Calculated properties

DFT-PBEsol predicts that Be2Cd3SSe4 (I-4m2) (at the lattice parameters of Be2Zn3SSe4) has a directionally averaged hole effective mass (harmonic mean) of 0.287 m_0.

hybrid DFT (HSE06) gives NbSi7C3Ge5 (R3m) a calculated E_g of 0.00 eV.

DFT (LDA) predicts that PtGe2 (Pnnm) has an electronic density of states near the Fermi level (within about 0.2 eV) of 0.365 states/eV per atom.

DFT (r2SCAN) predicts that Co5Ag3 (P3m1) (in the ferromagnetic phase) has a ΔH_f of 0.28 eV per atom.